DFT (r2SCAN) run on HfZrO4 (Pc), C on O's site, on the O site with 2 Hf + 2 Zr neighbours at a mean 2.19 Å, net spin 0 μB at charge +2 and 1 μB at charge +1, in a metastable form at charge +2 (remark: one charge is never the lowest (negative U); such values missed their lab check) finished: emission bandwidth at 0 K for electron capture by a center of charge +2 = 0.54 eV
HISS run on AlN, Al-site Sr (Sr_Al), μ_tot(q = +1) = 2 μB, μ_tot(q = 0) = 1 μB (remark: such values missed their lab check) finished: emission bandwidth at 0 K for electron capture by a center of charge +1 = 0.52 eV
DFT (r2SCAN) run on monoclinic ZrO2, N interstitial defect (N_i), μ_tot(q = +3) = 0 μB, μ_tot(q = +2) = 1 μB (remark: such values missed their lab check) finished: emission bandwidth at 0 K for electron capture by a center of charge +3 = 0.61 eV
hybrid DFT (HSE06) run on A-La2O3, La-site C (C_La), μ_tot(q = -3) = 2 μB, μ_tot(q = -4) = 1 μB (remark: the same atoms are lower as another defect; the host also self-traps holes; such values missed their lab check) finished: free-to-bound emission linewidth at 0 K (hole capture in charge state -4) = 0.46 eV
HISS run on beta-Si3N4 (P63/m), O on N's site next to interstitial H, on the N site with 3 Si neighbours at a mean 1.73 Å, net spin 1 μB at charge -1 and 0 μB at charge -2, in a metastable form at charge -2 (remark: one charge is never the lowest (negative U); a lower electronic state was found; the pair isn't bound at some charges; such values missed their lab check) finished: free-to-bound emission linewidth at 0 K (hole capture in charge state -2) = 0.85 eV
DD-r2SCAN run on ZnTe, Zn-site Sc (Sc_Zn), μ_tot(q = +1) = 0 μB, μ_tot(q = 0) = 1 μB (remark: such values missed their lab check) finished: emission bandwidth at 0 K for electron capture by a center of charge +1 = 0.13 eV, free-to-bound emission linewidth at 0 K (hole capture in charge state 0) = 0.13 eV
hybrid DFT (HSE06) run on quartz (SiO2) (P3221), F-Hf pair (F_i–Hf_Si), total magnetization (μB): 1 for q = 0, 0 for q = -1, metastable minimum for q = 0 (remark: such values missed their lab check) finished: emission bandwidth at 0 K for electron capture by a center of charge 0 = 0.81 eV
HISS run on InGaZnO4 (P2/m), vacancy-Sn pair (V_Zn–Sn_Ga), ordered-cation model, N↑ − N↓ equivalent to 1 μB at q = 0 and 0 μB at q = -1 (remark: one charge is never the lowest (negative U); such values missed their lab check) finished: emission bandwidth at 0 K for electron capture by a center of charge 0 = 0.54 eV
hybrid DFT (HSE06) run on cubic Y2O3 (Ia-3), Hf on Y's site, on the Y site with 6 O neighbours at a mean 2.28 Å, net spin 1 μB at charge 0 and 0 μB at charge -1, in a metastable form at charge -1 (remark: a lower electronic state was found; the host also self-traps holes; such values missed their lab check) finished: free-to-bound emission linewidth at 0 K (hole capture in charge state -1) = 0.49 eV
HISS run on monoclinic Ga2O3, Ga-site Na (Na_Ga), 6-coordinate Ga site, mean Ga–O bond length 2.00 Å, spin-only moments 1 μB (charge +1) and 0 μB (charge 0) (remark: such values missed their lab check) finished: emission bandwidth at 0 K for electron capture by a center of charge +1 = 0.59 eV
HISS run on GaAs, Ga-site Ir (Ir_Ga), μ_tot(q = +2) = 0 μB, μ_tot(q = +1) = 1 μB (remark: such values missed their lab check) finished: emission bandwidth at 0 K for electron capture by a center of charge +2 = 0.13 eV
DFT (r2SCAN) run on alpha-Al2O3 (R-3c), interstitial Mo, net spin 2 μB at charge +2 and 1 μB at charge +1 (remark: such values missed their lab check) finished: emission bandwidth at 0 K for electron capture by a center of charge +2 = 0.73 eV, free-to-bound emission linewidth at 0 K (hole capture in charge state +1) = 0.74 eV
hybrid DFT (HSE06) run on 4H-SiC (P63mc), H-vacancy pair (H_i–V_C), at the h site of C, total magnetic moment 1 μ_B for q = +2 and 0 μ_B for q = +1, metastable configuration for q = +1 (remark: one charge is never the lowest (negative U); such values missed their lab check) finished: emission bandwidth at 0 K for electron capture by a center of charge +2 = 0.38 eV
DFT (r2SCAN) run on C (Fd-3m), Pt on C's site, net spin 2 μB at charge 0 and 3 μB at charge -1, in a metastable form at charge 0 (remark: such values missed their lab check) finished: emission bandwidth at 0 K for electron capture by a center of charge 0 = 0.18 eV
HISS run on MgO, Mg-site Nb (Nb_Mg), μ_tot(q = +1) = 2 μB, μ_tot(q = 0) = 3 μB (remark: such values missed their lab check) finished: emission bandwidth at 0 K for electron capture by a center of charge +1 = 0.78 eV
DD-r2SCAN run on rutile GeO2 (P42/mnm), Mo on Ge's site, net spin 0 μB at charge +2 and 1 μB at charge +1 (remark: such values missed their lab check) finished: emission bandwidth at 0 K for electron capture by a center of charge +2 = 0.59 eV
DD-r2SCAN run on HfO2 (Pca21), Hf-site Mg (Mg_Hf), total magnetization (μB): 1 for q = +1, 0 for q = 0, metastable minimum for q = 0 (remark: the same atoms are lower as another defect; such values missed their lab check) finished: emission bandwidth at 0 K for electron capture by a center of charge +1 = 0.58 eV
hybrid DFT (HSE06) run on h-BN (P63/mmc), C on B's site, net spin 1 μB at charge 0 and 0 μB at charge -1 (remark: such values missed their lab check) finished: free-to-bound emission linewidth at 0 K (hole capture in charge state -1) = 0.65 eV
DFT (r2SCAN) run on bixbyite In2O3 (Ia-3), In-site Re (Re_In), 6-coordinate In site, mean In–O bond length 2.19 Å, spin-only moments 0 μB (charge +4) and 1 μB (charge +3) (remark: such values missed their lab check) finished: emission bandwidth at 0 K for electron capture by a center of charge +4 = 0.44 eV
DD-r2SCAN run on GaP, Ga-site Pd (Pd_Ga), μ_tot(q = -1) = 2 μB, μ_tot(q = -2) = 1 μB (remark: the spin is unsure; such values missed their lab check) finished: emission bandwidth at 0 K for electron capture by a center of charge -1 = 0.13 eV, free-to-bound emission linewidth at 0 K (hole capture in charge state -2) = 0.14 eV
hybrid DFT (HSE06) run on rutile TiO2, Ti-site Os (Os_Ti), μ_tot(q = +1) = 3 μB, μ_tot(q = 0) = 2 μB (remark: depends on the cell's size; the host also self-traps holes; such values missed their lab check) finished: free-to-bound emission linewidth at 0 K (hole capture in charge state 0) = 0.50 eV
DD-r2SCAN run on Si, Ni-Al pair (Ni_i–Al_Si), μ_tot(q = 0) = 1 μB, μ_tot(q = -1) = 0 μB (remark: such values missed their lab check) finished: emission bandwidth at 0 K for electron capture by a center of charge 0 = 0.07 eV, free-to-bound emission linewidth at 0 K (hole capture in charge state -1) = 0.08 eV
hybrid DFT (HSE06) run on fluorite CaF2, Ca-site La (La_Ca), μ_tot(q = -1) = 0 μB, μ_tot(q = -2) = 1 μB (remark: a lower electronic state was found; such values missed their lab check) finished: free-to-bound emission linewidth at 0 K (hole capture in charge state -2) = 0.56 eV
DD-r2SCAN run on Si2N2O (Cmc21), P on Si's site, net spin 1 μB at charge -2 and 0 μB at charge -3, in a metastable form at charge -2 (remark: it has rearranged away from the named sites; one charge is never the lowest (negative U); such values missed their lab check) finished: free-to-bound emission linewidth at 0 K (hole capture in charge state -3) = 0.58 eV